DFT results

4H-silicon carbide, point defect Y_Si, at the k site of Si, total magnetic moment 0 μ_B for q = +1 and 1 μ_B for q = 0 by HISS (remark: the spin is unsure; may be a broken-symmetry spin state; such values missed their lab check) → vertical luminescence energy for conduction-band electron capture, initial defect charge +1 2.67 eV, vertical optical transition energy for hole ionization at q = +1 1.01 eV
sapphire (alumina), C_Al–V_O pair, net magnetization 0 μB (q = +1), 1 μB (q = 0), metastable geometry for q = +1 by r²SCAN (remark: it has rearranged away from the named sites; one charge is never the lowest (negative U); such energies were too low in their lab check) → vertical luminescence energy for conduction-band electron capture, initial defect charge +1 2.38 eV, vertical defect-to-conduction-band transition energy, initial charge 0 5.75 eV, vertical emission energy for recombination of a valence band hole with the defect in charge state 0 1.40 eV, vertical optical transition energy for hole ionization at q = +1 4.77 eV
AlN (aluminum nitride), point defect Sr_Al, net magnetization 3 μB (q = +2), 2 μB (q = +1), metastable geometry for q = +1 by HSE06 (remark: the spin is unsure; such energies were too low in their lab check) → vertical luminescence energy for conduction-band electron capture, initial defect charge +2 4.73 eV, vertical optical transition energy for hole ionization at q = +2 0.86 eV
monoclinic hafnium oxide, Ba_Hf–V_O pair, O site, CN = 3 (Hf), d_avg = 2.08 Å, M = 0 μB (q = 0), 1 μB (q = -1) by r²SCAN (remark: the host also self-traps holes; such energies were too low in their lab check) → vertical emission energy for recombination of a valence band hole with the defect in charge state -1 2.67 eV
monoclinic gallium oxide, point defect Re_Ga, Ga site, CN = 6 (O), d_avg = 2.00 Å, M = 1 μB (q = +3), 2 μB (q = +2) by r²SCAN (remark: such energies were too low in their lab check) → vertical luminescence energy for conduction-band electron capture, initial defect charge +3 1.62 eV
beta-silicon nitride, B_Si–V_N pair, N site, CN = 3 (Si), d_avg = 1.73 Å, M = 0 μB (q = +2), 1 μB (q = +1) by DD-r2SCAN (remark: one charge is never the lowest (negative U); such values missed their lab check) → vertical luminescence energy for conduction-band electron capture, initial defect charge +2 2.60 eV, vertical defect-to-conduction-band transition energy, initial charge +1 6.84 eV, vertical emission energy for recombination of a valence band hole with the defect in charge state +1 0.11 eV, vertical optical transition energy for hole ionization at q = +2 4.35 eV
rutile (titanium dioxide), point defect Hg_Ti, μ_tot(q = -1) = 1 μB, μ_tot(q = -2) = 0 μB by DD-r2SCAN (remark: one charge is never the lowest (negative U); depends on the cell's size; such values missed their lab check) → vertical luminescence energy for conduction-band electron capture, initial defect charge -1 1.74 eV, vertical defect-to-conduction-band transition energy, initial charge -2 3.46 eV
InP (indium phosphide), point defect Rh_In, μ_tot(q = +1) = 1 μB, μ_tot(q = 0) = 2 μB by HSE06 (remark: the spin is unsure; such energies were too low in their lab check) → vertical luminescence energy for conduction-band electron capture, initial defect charge +1 0.66 eV, vertical defect-to-conduction-band transition energy, initial charge 0 1.03 eV, vertical emission energy for recombination of a valence band hole with the defect in charge state 0 0.32 eV, vertical optical transition energy for hole ionization at q = +1 0.69 eV